Simulation summary

Compound, Symmetry, expt., Theory, Formation enthalpy [eV per atom]
CaCo2O4, "Pmmn, No. 59", -, PBEsol, -1.73
Cu2Mg3S4, "R-3m, No. 166", -, r²SCAN, -1.16
Zr9O10, "Amm2, No. 38", -, r²SCAN, -3.00
PbTi3O7, "P2_1/m, No. 11", -, r²SCAN, -2.98
Zr18Mo8B3, "C2/m, No. 12", -, r²SCAN, -0.15
Y2Nb3Si4, "Pnma, No. 62", -, r²SCAN, -0.87
La3CuO6, P2/m, -, r2SCAN+U, -3.03
2H-zinc sulfide, -, "ZnS (F-43m): formation enthalpy -205.98 kJ/mol (298 K, more stable of two crystalline forms)", r²SCAN, -0.98